Simulation summary

DFT-LDA predicts that Ti2VSSe5 (P3m1) (+1.5% shear strain between [11-20] and [1-100]) has a calculated band gap Eg of 0.00 eV.
mBEEF predicts that MgScS2 (R-3m) has an E_f of -1.71 eV per atom.
r2SCAN meta-GGA predicts that MgSc2SiO6 (R-3) has a G_VRH of 98.34 GPa, a Young's modulus (Voigt–Reuss–Hill average) of 244.4 GPa, a C11 of 354.2 GPa, a C12 of 135.3 GPa and a C13 of 53.01 GPa.
MS0 gives CrN₅Nb₃V (R3m) (remark: doubtful: it includes the strain energy of another functional's geometry) an E_f of -0.95 eV per atom.
SevenNet-0 (machine-learned potential) predicts that CdHg3Te4 (I-42m) has a K0 of 33 GPa.
BEEF-vdW gives Ruddlesden–Popper O₇Sr₃V₂ a magnetic moment per atom of 0.13 Bohr magnetons per atom.
HSE06 hybrid DFT gives Br₂Cl₄KMoRb (C2) a magnetic moment per atom of 0.22 Bohr magnetons per atom.
MACE-MPA-0 (machine-learned potential) gives O₃Sb₂ (P2₁/c) (remark: doubtful: it includes the strain energy of another functional's geometry) a relative energy vs. the Pccn polymorph of 4.160 meV per atom.